Calculated properties

1. NbCoSi (P4/nmm), Ga substituting for Si, 1 in 8: r2SCAN density of states within about 0.4 eV of the Fermi energy 0.441 states/eV per atom
2. CsNa2CuS2 (I4/mmm), (100) surface, 9.9 Å film: PBEsol surface energy σ 0.35 J/m²
3. Hg3TeSe2 (Cmc21): Stillinger-Weber (force field) atomic volume 29.9 Å³ per atom
4. orthorhombic Mo1 Si1 Zr1 (Pnma): HISS computed band-gap energy 0.00 eV
5. orthorhombic B2 Co1 Nb1 (Pnma), Rh_{Co}, 1 of 8 replaced: AM05 (remark: doubtful: it includes the strain energy of another functional's geometry) ΔE_sub 0.82 eV
6. Ir8Cu (I4/mmm): HSE06 density of states within about 0.2 eV of the Fermi energy 0.791 states/eV per atom
7. tetragonal Ir5 Mg1 W4 (P4/mmm), Cr_{W} (site 1 of 2), 1 of 16 replaced: r2SCAN ΔE_sub 0.33 eV
8. tetragonal Al7 Ba2 Mg1 (P-4m2), Ag_{Mg}, 1 of 4 replaced: PBEsol ΔE_sub -0.24 eV